DFT results

| Compound | Space group | Method | Computed electronic band gap [eV] |
|---|---|---|---|
| LaCuS2O8 | P-3m1 | DFT-r2SCAN | 1.37 |
| C7H8N2O3S | P-1 | r2SCAN+rVV10 | 3.62 |
| C18H16ClNO | P21 | DFT-HSE06 | 4.17 |
| Cr2Ti3NbP6O24 | P1 | DFT-HSE06 | 1.36 |
| K2AsF8 | C2/m | DFT-r2SCAN | 2.37 |
| HgAu4P10 | R3m | DFT-HSE06 | 0.00 |
| Sr2UPuO6 | P21/c | DFT-HSE06 | 2.44 |
| ZnNi9Sc2 | P4/mmm | DFT-r2SCAN | 0.00 |